Simulation summary

tetragonal CuLiAuPSe4 in #82, +1.5% uniaxial strain along [001] / MGGAC / calculated Eg (direct) 1.368 eV
hexagonal AgScO2 in #194, -0.5% biaxial strain in the (0001) plane / DFT-HSE06 / calculated Eg (direct) 3.793 eV
orthorhombic tritantalum pentanitride in #63, +2.25% biaxial strain in the (010) plane / AM05 / calculated Eg (direct) 1.341 eV
CdZn2Te3 in Cc, +1.5% biaxial strain in the (001) plane / GLLB-SC / calculated Eg (direct) 1.453 eV